Calculated properties

Rb2Y9Se9 (space group I4/mmm)
functional: r2SCAN
volume per atom: 28.7 Å³ per atom

K2Co2O5 (space group Aea2)
functional: r2SCAN+U
formation energy per atom: -1.18 eV per atom

NaAgS (space group Cmcm)
functional: HSEsol
calculated band-gap energy: 2.57 eV

CsMnCl3 (space group Pm-3m)
functional: PBEsol
bandwidth W of the frontier d states: 2.19 eV
maximum hopping amplitude t_max of the frontier d bands: 0.302 eV
spread in frontier d-orbital energies ε_d: 0.62 eV